Calculated properties

harmonic transition-state theory on rev-vdW-DF2 gives the reaction Ru(cymene)(chd)* → Ru(cyclo[CH2CHCHCHCHCH])(cymene)* + H* on Ru(0001) precovered with 5.7 CO per nm² (1.59 nm² cell, chd: 1,3-cyclohexadiene, cymene: p-cymene) (remark: this method missed its lab check on clean surfaces' barriers; any barrier to entering the layer is left out; may be too fast, as any rise to the separated fragments isn't counted) a decadic logarithm of the reactive sticking coefficient at 300 °C in the absence of blocking by the layer of 0.0.
harmonic transition-state theory on r2SCAN+rVV10//rev-vdW-DF2 gives the surface reaction CH3CH(CH3)OH(ad) → CH3CH(CH3)O(ad) + H(ad) on ethylbenzene-modified Mo(110) (1.7 molecules nm⁻²) (1.75 nm² cell, PhEt: ethylbenzene) (remark: the same calculation in rev-vdW-DF2 missed its lab check on clean surfaces' barriers; the search may have missed a lower arrangement of the layer; any barrier to entering the layer is left out; may be too fast, as any rise to the separated fragments isn't counted) a decadic logarithm of the reactive sticking coefficient at 300 °C in the absence of blocking by the layer of 0.0.
harmonic transition-state theory on RPBE//rev-vdW-DF2 gives SiCl4* dissociation to SiCl3* + Cl* on the Si-terminated (011) surface of MnP-type RhSi, axes ordered b < a < c, with a precoverage of 12.6 Si per nm² (in-plane cell area 1.58 nm²) (remark: the search may have missed a lower arrangement of the layer; the saddle is mainly another motion than the bond's breaking; may be too fast, as any rise to the separated fragments isn't counted) a log10 of the probability of reaction per surface impingement from the gas at 300 °C of -13.5.
harmonic transition-state theory on RPBE//rev-vdW-DF2 gives the reaction Rh(EtCp)(cod)* → Rh(cyclo[C(CHCH3)CHCHCHCH])(cod)* + H* on Rh(211) precovered with 7.3 CO per nm² (1.78 nm² cell, cod: 1,5-cyclooctadiene) (remark: the barrier may be too high, as the path starts above the reactants' lowest state; may be too fast, as any rise to the separated fragments isn't counted) a decadic logarithm of the reactive sticking coefficient at 300 °C in the absence of blocking by the layer of -48.0.
harmonic transition-state theory on r2SCAN+rVV10//rev-vdW-DF2 predicts that O2(ads) → 2 O(ads) on Ir(111) with 7.8 preadsorbed Cl atoms per nm² (in-plane cell area 1.03 nm²) (remark: the same calculation in rev-vdW-DF2 missed its lab check on clean surfaces' barriers; the layer rearranges into a higher form than its reference, and a lower one may exist; the search may have missed a lower arrangement of the layer; any barrier to entering the layer is left out) has a decadic logarithm of the reactive sticking coefficient at 300 °C in the absence of blocking by the layer of -0.2.
harmonic transition-state theory on r2SCAN+rVV10//rev-vdW-DF2 predicts that the reaction CoCp(CO)2* → Co(cyclo[CCHCHCHCH])(CO)2* + H* on Co/Si-terminated CoSi(100) precovered with 2.6 N(CH3)2 per nm² (1.56 nm² cell) (remark: the same calculation in rev-vdW-DF2 missed its lab check on clean surfaces' barriers; the slab's lower magnetic state isn't used; may be too fast, as any rise to the separated fragments isn't counted) has a decadic logarithm of the reactive sticking coefficient at 300 °C in the absence of blocking by the layer of 0.0.
harmonic transition-state theory on optB88-vdW//rev-vdW-DF2 gives the reaction Co(EtCp)2* → Co(cyclo[C(CHCH3)CHCHCHCH])(EtCp)* + H* on Si-terminated CoSi2(111) precovered with 4.7 I per nm² (in-plane cell area 1.49 nm²) (remark: the same calculation in rev-vdW-DF2 missed its lab check on clean surfaces' barriers; may be too fast, as any rise to the separated fragments isn't counted) a decadic logarithm of the reactive sticking coefficient at 300 °C in the absence of blocking by the layer of -0.5.
harmonic transition-state theory on r2SCAN+rVV10//rev-vdW-DF2 predicts that SiH3N(C(CH3)(NCH(CH3)2))(CH(CH3)2)* → iPr-amd* + SiH3* on Ni/Si-terminated NiSi(010) (axes b < a < c) (iPr-amd: N,N'-diisopropylacetamidinate) (remark: the same calculation in rev-vdW-DF2 missed its lab check on barriers; the surface itself rearranges; the barrier may be too low, as DFT didn't follow the whole path) has a log10 of the probability of reaction per surface impingement from the gas at 300 °C of 0.0.